First-principles data

rSCAN gives K3 P2 Rb1 Zn1 in R3m (remark: doubtful: it includes the strain energy of another functional's geometry) a mixing energy relative to K4ZnP2 and Rb4ZnP2 in the R-3m structure of 3.535 meV/atom.

PBEsol predicts that Eu1 S2 in Immm has a mean atomic volume of 22.7 A^3/atom.

optB88-vdW predicts that a neutral W-on-V antisite (site 2 of 2) in TaWV2S8 in P3m1 (36-atom cell) has an electronic density of states near the Fermi level (within about 0.4 eV) of 0.460 states/eV per atom, a DOS spin polarization near EF of -7.23 %, a net spin magnetic moment per cell of 2.505 μB and a maximum site-projected spin moment of 0.851 μB.

PET-MAD-S 1.6 (machine-learned potential) predicts that a neutral Nb monovacancy (site 4 of 6) in Nb14 Pt1 Ru1 in Cmmm (32-atom host supercell, chemical potentials taken from the elemental phases) has a ΔEf of 2.21 eV.